Calculated properties

| formula | system | method | remark | migration barrier into a neighboring Ti vacancy [eV] |
|---|---|---|---|---|
| Ti-site Bi in amorphous TiB2 | mean across local environments, one per site | PBEsol on r2SCAN geometries | not checked against measurements; a learned potential made the glass; other atoms move most in some hops; sites were chosen for an easy hop of the host's atom | 1.52 |